## Gd-doped antipolar orthorhombic Pbca HfO2 with 6.25% Gd on the cation sites and 1.56% charge-compensating O vacancies on the O sites, coherent with the (001) plane of the polar phase at 0% biaxial strain, in its own most stable orientation, one SQS supercell (Hf30Gd2O63)
r2SCAN+rVV10 results
effective coordination number (ECN) of Gd: 6.9
mean bond distance of Gd to its bonded neighbours: 2.317 angstrom
effective coordination number (ECN) of Hf: 6.7
mean bond distance of Hf to its bonded neighbours: 2.129 angstrom
effective coordination number (ECN) of O: 3.4
mean bond distance of O to its bonded neighbours: 2.134 angstrom

## Gd,F-codoped polar orthorhombic Hf0.5Zr0.5O2 (Pca2₁) with Gd on 12.5% of cation sites and F on 6.25% of anion sites, fully relaxed, single Hf14Zr14Gd4O60F4 SQS
r2SCAN+rVV10 results
effective coordination number (ECN) of Gd: 6.9
mean bond distance of Gd to its bonded neighbours: 2.295 angstrom
effective coordination number (ECN) of Hf: 6.7
mean bond distance of Hf to its bonded neighbours: 2.134 angstrom
effective coordination number (ECN) of Zr: 6.7
mean bond distance of Zr to its bonded neighbours: 2.146 angstrom